ZrRuGa5 (P4/mmm, no. 123); r²SCAN; unscreened free-electron (Drude) plasma energy: 5.28 eV; minimum unscreened plasma energy over polarizations: 4.86 eV; energy of the lowest plasmon mode: 15.14 eV; opaque-surface solar absorptance α_sol: 43 %; VLT (10 nm film): 29 %; width of the hyperbolic frequency range: 0.00 eV
dhcp yttrium (P63/mmc, no. 194); r²SCAN; unscreened free-electron (Drude) plasma energy: 2.40 eV; minimum unscreened plasma energy over polarizations: 1.80 eV; energy of the lowest plasmon mode: 12.05 eV; plasmonic figure of merit −ε′/ε″ at 633 nm: 0.08; opaque-surface solar absorptance α_sol: 45 %; VLT (10 nm film): 30 %
Y8Ge3PS4 (R-3m, no. 166); r²SCAN; unscreened free-electron (Drude) plasma energy: 2.89 eV; energy of the lowest plasmon mode: 16.37 eV; opaque-surface solar absorptance α_sol: 63 %; VLT (10 nm film): 44 %; width of the hyperbolic frequency range: 0.00 eV; mean interband ε″ (800–2500 nm): 7.6
Zr2CuAs (Amm2, no. 38); r²SCAN; unscreened free-electron (Drude) plasma energy: 3.81 eV; minimum unscreened plasma energy over polarizations: 3.14 eV; energy of the lowest plasmon mode: 17.33 eV; opaque-surface solar absorptance α_sol: 52 %; VLT (10 nm film): 27 %; width of the hyperbolic frequency range: 0.00 eV
Rh2MoGa (P4/mmm); r²SCAN; unscreened free-electron (Drude) plasma energy: 5.39 eV; energy of the lowest plasmon mode: 13.16 eV; opaque-surface solar absorptance α_sol: 38 %; VLT (10 nm film): 13 %; width of the hyperbolic frequency range: 0.00 eV; mean interband ε″ (800–2500 nm): 36
TaNb2V (P4/mmm, no. 123); r²SCAN; unscreened free-electron (Drude) plasma energy: 5.26 eV; minimum unscreened plasma energy over polarizations: 4.53 eV; energy of the lowest plasmon mode: 20.32 eV; plasmonic figure of merit −ε′/ε″ at 633 nm: 0.11; opaque-surface solar absorptance α_sol: 34 %; VLT (10 nm film): 20 %
ScRuB2 (Pnma, no. 62); r²SCAN; unscreened free-electron (Drude) plasma energy: 2.09 eV; minimum unscreened plasma energy over polarizations: 1.96 eV; energy of the lowest plasmon mode: 21.16 eV; opaque-surface solar absorptance α_sol: 48 %; VLT (10 nm film): 23 %; width of the hyperbolic frequency range: 0.00 eV
Co3Pt (I4/mmm, no. 139); r²SCAN; unscreened free-electron (Drude) plasma energy: 6.05 eV; plasmonic figure of merit −ε′/ε″ at 633 nm: 0.44; opaque-surface solar absorptance α_sol: 29 %; VLT (10 nm film): 20 %; width of the hyperbolic frequency range: 0.00 eV; mean interband ε″ (800–2500 nm): 48
Pd5CuSb (P4/mmm); r²SCAN; unscreened free-electron (Drude) plasma energy: 5.56 eV; minimum unscreened plasma energy over polarizations: 5.20 eV; plasmonic figure of merit −ε′/ε″ at 633 nm: 0.31; opaque-surface solar absorptance α_sol: 35 %; VLT (10 nm film): 24 %; width of the hyperbolic frequency range: 0.00 eV
Sc2ZnAs (Amm2, no. 38); r²SCAN; unscreened free-electron (Drude) plasma energy: 3.34 eV; minimum unscreened plasma energy over polarizations: 2.49 eV; energy of the lowest plasmon mode: 15.81 eV; opaque-surface solar absorptance α_sol: 55 %; VLT (10 nm film): 40 %; width of the hyperbolic frequency range: 0.00 eV
Ni3ZnB (Pmma, no. 51); r²SCAN; unscreened free-electron (Drude) plasma energy: 4.30 eV; minimum unscreened plasma energy over polarizations: 3.46 eV; energy of the lowest plasmon mode: 14.68 eV; plasmonic figure of merit −ε′/ε″ at 633 nm: 0.20; opaque-surface solar absorptance α_sol: 39 %; VLT (10 nm film): 25 %
Sr3Zn3Ge2 (Cmcm, no. 63); r²SCAN; unscreened free-electron (Drude) plasma energy: 2.13 eV; minimum unscreened plasma energy over polarizations: 1.63 eV; energy of the lowest plasmon mode: 11.53 eV; opaque-surface solar absorptance α_sol: 52 %; VLT (10 nm film): 29 %; width of the hyperbolic frequency range: 0.00 eV
SrMgGa2Al (I-4m2, no. 119); r²SCAN; unscreened free-electron (Drude) plasma energy: 4.36 eV; minimum unscreened plasma energy over polarizations: 3.22 eV; energy of the lowest plasmon mode: 12.57 eV; opaque-surface solar absorptance α_sol: 44 %; VLT (10 nm film): 18 %; width of the hyperbolic frequency range: 0.10 eV
Mn2RhAuN (P4/mmm, no. 123); r²SCAN; unscreened free-electron (Drude) plasma energy: 3.43 eV; minimum unscreened plasma energy over polarizations: 2.88 eV; energy of the lowest plasmon mode: 11.38 eV; opaque-surface solar absorptance α_sol: 47 %; VLT (10 nm film): 22 %; width of the hyperbolic frequency range: 0.00 eV
InSb2Se (R3m, no. 160); r2SCAN+rVV10; unscreened free-electron (Drude) plasma energy: 3.88 eV; minimum unscreened plasma energy over polarizations: 3.65 eV; energy of the lowest plasmon mode: 14.99 eV; interband absorption edge: 0.72 eV; opaque-surface solar absorptance α_sol: 51 %; VLT (10 nm film): 19 %
BaMg9Al3 (C2/m, no. 12); r²SCAN; unscreened free-electron (Drude) plasma energy: 4.43 eV; minimum unscreened plasma energy over polarizations: 3.57 eV; energy of the lowest plasmon mode: 11.14 eV; plasmonic figure of merit −ε′/ε″ at 633 nm: 1.1; opaque-surface solar absorptance α_sol: 22 %; VLT (10 nm film): 18 %